DFT results

InZnAg$_5$ [P4/mmm, #123], neutral In$_{\mathrm{i}}$ defect, calculated in a cell of 28 atoms; mTASK; mean density of states in a window of roughly ±0.4 eV centred on E$_F$ 0.259 states/eV per atom
MnZrP [Pnma, #62]; PBEsol; mean density of states in a window of roughly ±0.4 eV centred on E$_F$ 0.543 states/eV per atom; spin polarisation near the Fermi level -22.47 %; highest spin moment of any atom 1.866 Bohr magnetons
SnZn$_3$Ag$_{12}$ [P4/mmm, #123], neutral Zn$_{\mathrm{Ag}}$ defect (site 5 of 5), calculated in a cell of 32 atoms; LDA; mean density of states in a window of roughly ±0.4 eV centred on E$_F$ 0.284 states/eV per atom
Ga$_2$Ta$_5$Si [Fmmm, #69], neutral Ga$_{\mathrm{Si}}$ defect, calculated in a cell of 32 atoms; BEEF-vdW; mean density of states in a window of roughly ±0.4 eV centred on E$_F$ 0.450 states/eV per atom
TiHf2C2N [P3m1], P substituting for C (next to 3 Hf and 3 Ti), 1 in 8; PBEsol; mean density of states in a window of roughly ±0.4 eV centred on E$_F$ 0.283 states/eV per atom
Nb$_2$ZrSnS$_8$ [P3m1, #156], neutral V$_{\mathrm{S}}$ defect (site 3 of 8), calculated in a cell of 48 atoms; LDA; mean density of states in a window of roughly ±0.4 eV centred on E$_F$ 0.459 states/eV per atom
In$_5$ZnTe$_8$ [C2, #5], neutral V$_{\mathrm{In}}$ defect (site 2 of 4), calculated in a cell of 28 atoms; HSE06; mean density of states in a window of roughly ±0.4 eV centred on E$_F$ 0.253 states/eV per atom
Co$_2$RhNb [P4/mmm, #123], Fe$_{\mathrm{Rh}}$ defect, 1 out of 8; LDA (remark: doubtful: the cells may differ in a second way, such as a distortion that only some of them made, so their differences needn't come from the stated change); mean density of states in a window of roughly ±0.4 eV centred on E$_F$ 1.070 states/eV per atom